r²SCAN predicts that an O atom (bonded to 2 Ga and 1 Zn; 2.89 Å from the defect) at an O vacancy holding one H (charge +1; as H on metal; the missing O was bonded to 1 Ga and 2 Zn; nearest metals Ga at 1.7 Å, Zn at 1.8 Å, Zn at 2.4 Å, Zn at 3.3 Å and Zn at 3.4 Å) in low-density amorphous structure of InGaZnO$_{4}$ at 5.53 grams per cubic centimetre (remark: such values missed their lab check; a learned potential made the glass) has an oxygen-17 quadrupolar coupling C_Q of 5.35 MHz and a quadrupolar asymmetry parameter η$_{Q}$ of 0.76.